Calculated properties

formula & symmetry & system & method & remark & result \\
\hline
Al3Sc & Pm-3m & interstitial C next to a vacancy of Al & r2SCAN & - & relaxation volume (216-site supercell) 7.0 Å³; distance from the defect atom to the nearest Al atom 1.97 Å; distance from the C defect atom to the center of the vacant site 2.14 Å; Bader charge of the C defect atom -2.86 e \\
Cu deposited on Cu(111) by thermal ALD, precursor Cu(dmap)2, co-reactant O$_3$ & - & doses: 10 Pa for 2 s then 100 Pa for 10 s, with 5 s purges, dmap: 1-dimethylamino-2-propoxide & a mean-field microkinetic model on r2SCAN+rVV10//rev-vdW-DF2 (worse than guessing on published processes) & this model missed its lab check; deposition by the precursor itself is probably false at low temperatures; the growth of metal is probably false, as such processes give oxides; the precursor already loosens a ligand as it lands; the model has no sink for the precursor's carbon, so any that stays limits growth; saturation is unsure, as dense layers rebuild the surface; no growth of Cu, with solid CuO favoured; that may be false, as this functional puts deposition too far uphill & net Cu growth per cycle (100 °C) 0.00 atoms/nm² \\
reaction Al(N(CH3)2)* → Al* + N(CH3)2* on Al/Cu-terminated η2-CuAl(001) (axes b < c < a) & - & - & rev-vdW-DF2 & - & Al-N distance in the transition state (breaking bond) 3.37 Å; magnitude of the transition state's imaginary frequency (rigid slab) 108 cm-1; net Bader charge on the adsorbate in the transition state -0.77 e; zero-point correction to the forward barrier -0.07 eV \\
the first transition state in the aqueous cleavage of the Ge-O bond of Ge(OH)3-OSiH3 (a cluster model of SiGe's oxide) by OH⁻ & - & 4 further explicit waters, etchant at 1 mol/L, associative path; at this point: Ge-O forms & ωB97M-V/SMD//B3LYP-D4 & - & Ge-O Wiberg bond order (bond to the leaving group) 0.65; intrinsic atomic orbital charge on the central Ge 1.72 e; intrinsic atomic orbital charge on the leaving O -1.01 e; Ge-O Wiberg bond order (forming bond) 0.22 \\
reactant complex of the gas-phase reaction MoO2(acac)2 + cyclo[NHSiH2NHSiH2] → MoO(cyclo[NSiH2NHSiH2])(acac)2(OH) & - & singlet; second reactant: a molecular model of a silazane ring of two Si; surface modeled: silicon nitride; acac: acetylacetonate & PW6B95-D3(BJ)//ωB97X-D3(BJ) & not checked against measurements; a structure keeps a stray imaginary mode & enthalpy at 298 K relative to the separated reactants -35.6 kJ/mol \\
the reactant complex of the gas-phase oxidative addition RhCl3 + Si2H6 → Rh(SiH3)2Cl3 & - & singlet & ωB97X-D3(BJ) & - & Si-Si distance (bond that the reaction breaks) 2.33 Å; Si-Si Mayer bond order (bond that the reaction breaks) 0.93; Rh-Si distance (shorter bond that the reaction forms) 2.33 Å; Rh-Si Mayer bond order (shorter bond that the reaction forms) 0.59; Rh-Si distance (longer bond that the reaction forms) 4.07 Å; Rh-Si Mayer bond order (longer bond that the reaction forms) 0.00 \\
amorphous InGaO_x (In/Ga = 1/2) & - & O atom (bonded to 2 In and 1 Ga; to 2 In and 2 Ga without the defect; 2.24 Å from the defect) at an O vacancy (charge +2; the missing O was bonded to 2 In and 2 Ga; nearest metals Ga at 2.3 Å, In at 2.4 Å, Ga at 2.4 Å, In at 2.4 Å and Ga at 3.3 Å) & LAK on r2SCAN geometries & such values missed their lab check; a learned potential made the glass & quadrupole coupling C_Q of ¹⁷O 4.16 MHz \\
zirconium boride (ZrB$_2$) & P6/mmm & iron diffusing by the vacancy mechanism, at a Zr lattice site with a paired Zr vacancy, rich limits bounded by the pure elements or by spontaneously forming vacancies, no competing compounds included & PBEsol on r2SCAN geometries & the same calculation in r2SCAN missed its lab check; may not be converged with the cell's size; diffusion in real samples may be far faster & activation energy of diffusion with equilibrium vacancies (Zr-rich) 10.46 eV; activation energy of diffusion with equilibrium vacancies (B-rich) 7.22 eV \\
molybdenum monocarbide (MoC) & P$\bar{6}$m2 & osmium diffusing by the vacancy mechanism, substitutional on the C site, paired with V_C & PBEsol on r2SCAN geometries & the same calculation in r2SCAN missed its lab check & activation energy of diffusion at a fixed vacancy concentration 1.76 eV \\
Ga$_2$O$_3$ in the amorphous state & - & Ga atom (bonded to 4 O; 3.37 Å from the defect) at interstitial H (charge +1; as a hydroxyl; nearest metals Ga at 2.4 Å, Ga at 2.4 Å, Ga at 2.6 Å, Ga at 2.7 Å and Ga at 3.4 Å) & r2SCAN & not checked against measurements; a learned potential made the glass; without the cell's charged background, about 0.2 eV higher per unit of positive charge; with the core hole its sign may differ & initial-state Ga 1s binding-energy shift (relative to its element's mean in the defect-free film) 0.64 eV; initial-state Ga 1s binding-energy shift (relative to the same atom without the defect) 0.15 eV \\
amorphous InGaZnO$_4$ with 6.9 OH/nm² & - & band of the bend of OH bonded to In and Zn (the higher in wavenumber of 2 such; one mode per cell) at the reacting site before the step O-H* + O-SiH2(NEt2)* → (O)2SiH2* + HNEt2 (earlier: SiH2(NEt2)2 binds at O-H and loses NEt2 as HNEt2), cell covering 1.2 square nanometres & PBEsol & such values missed their lab check in r2SCAN+rVV10; one small patch, and a learned potential made the glass & harmonic wavenumber 905 cm-1 \\
an extra Ni atom in borophosphosilicate glass with three B and two P to 14 Si & - & charge +1, mean over cells & PBEsol on r2SCAN geometries & not checked against measurements; the glass is a bond-switching model & barrier to migrate 10 Å from its lowest site 1.55 eV \\
Si$_{0.5}$Ge$_{0.5}$(100)-2×1 with one Cl saturating the dangling bond of each dimer atom & - & etch step H(g) → H (on the site's neighbour Si), with none of the surface's bonds parted (the first reaction of H• near the Si-Si back bond of (*Si)2SiCl2; once the site has reacted with 1 Cl2), near the site: one Si that starts bonded to Si at 2.33, Si at 2.35, Si at 2.35 and Ge at 2.41 Å, 1.22 nm² cell & r2SCAN+rVV10 & includes the strain of a crowded layer; one random arrangement of the alloy & change in the cell's outward dipole (with the products adsorbed, from the surface before the step) 0.00 e Å \\
(CH3)2NNH2 adsorbed on Rh(111) precovered with 2.5 Me-amd per nm² & - & 1.57 nm² cell, Me-amd: N,N'-dimethylacetamidinate & optB88-vdW//rev-vdW-DF2 & the same calculation in rev-vdW-DF2 missed its lab check on clean surfaces & adsorption energy (negative if bound) -1.12 eV \\
MoO$_2$I$_2$ on the (110) surface of molybdenum precovered with 10.7 NH species per nm² & - & 1.12 nm² of surface per periodic cell & rev-vdW-DF2 & this method missed its lab check on clean surfaces; the layer rearranges into a higher form than its reference, and a lower one may exist; it may split as it lands & change in adsorption energy from the clean surface (positive if weaker) 3.28 eV \\
the aqueous cleavage of the Al-N bond of Al(NH2)2(NH3)-NHAl(NH2)2(NH3) (a cluster model of AlN) by OH⁻ & - & 3 further explicit waters, etchant at 1 mol/L, hydrolysis & ωB97M-V/SMD//B3LYP-D4 & this method missed its lab check; includes the metal's uptake of water; the metal may hold too few waters; forms with a further bridge, which can be much lower, were left out & Gibbs energy of the transition state relative to the separated reactants (Al-N breaks, 25 °C) -92.1 kJ/mol; Gibbs energy of the product complex relative to the separated reactants (25 °C) -126.4 kJ/mol \\